DFT results

HISS predicts that O_i near the a-Al2O3/a-InGa3Zn2O8 interface (3.6 Å into the amorphous Al2O3 from interface 1, bonded to 1 Al + 1 O at charge +1, bonded to 4 Al at charge -2) (remark: one site in one model; shallow levels aren't counted) has a stable charge with the Fermi level at the VBM of amorphous InGa3Zn2O8 of 1 e and a stable charge with the Fermi level at the CBM of amorphous InGa3Zn2O8 of -2 e.
HISS gives V_O with added N near the a-HfO2/a-InGa3Zn2O8 interface (5.8 Å into the amorphous HfO2 from interface 1) (remark: one site in one model; shallow levels aren't counted; the defect moves or rebonds away from this site; includes a wider rearrangement of the stack; a more oxidized form may be more stable) a stable charge with the Fermi level at the VBM of amorphous InGa3Zn2O8 of 5 e.